Calculated properties

Formula, Space group, System, Theory, Remark, Result
Pd₃Au₈, #12, "Au-site Cd (site 3 of 4), substitution level 1/24", GGA-PBEsol, -, density of states within about 0.4 eV of the Fermi level 0.322 states/eV per atom
TiPtNiZn, I-4m2, -, BEEF-vdW, "doubtful: the average over energy may be far from the value at the Fermi level itself, and can even change the other way", density of states within about 0.4 eV of the Fermi level 0.698 states/eV per atom
A15 Nb₃Te, -, "Te-site I, substitution level 1/8", optB86b-vdW, -, density of states within about 0.4 eV of the Fermi level 0.567 states/eV per atom
MgNi2Te3, P6322, -, r²SCAN, -, density of states within about 0.4 eV of the Fermi level 0.577 states/eV per atom; highest zone-centre vibration of the computed cell 275.9 cm⁻¹
Nb₅SiAs₂, #15, "neutral As-on-Si antisite, 32-atom host supercell", SOGGA, -, density of states within about 0.4 eV of the Fermi level 0.559 states/eV per atom
γ-Ti₃O₅, #15, "Ti-site W (site 1 of 2), 16.7% W-doped", LDA (VWN), -, density of states within about 0.4 eV of the Fermi level 0.463 states/eV per atom
ordered Ga₀.₆Al₀.₄P₀.₆Sb₀.₄, #160, "Sb-site Se (next to 4 Ga), substitution level 1/8", HSE12s, -, density of states within about 0.4 eV of the Fermi level 0.147 states/eV per atom
B2 RuAl, Pm-3m, "Mn substituting for Al, 1 in 16", HSE, -, density of states within about 0.4 eV of the Fermi level 0.499 states/eV per atom; spin polarisation near the Fermi level -22.69 %; largest spin moment on one atom 3.700 μB
TaV₂Ru, #216, -, rev-vdW-DF2, -, density of states within about 0.4 eV of the Fermi level 0.773 states/eV per atom
MoPd₉Ag₂, #123, "neutral Pd vacancy defect (site 1 of 4), 24-atom host supercell", optB88-vdW, -, density of states within about 0.4 eV of the Fermi level 0.982 states/eV per atom
MgPd₃In₃, #166, "In-site Ag, substitution level 1/12", rev-vdW-DF2, -, density of states within about 0.4 eV of the Fermi level 0.389 states/eV per atom
Hf2Ti3CN4, I4mm, -, rSCAN, -, density of states within about 0.4 eV of the Fermi level 0.360 states/eV per atom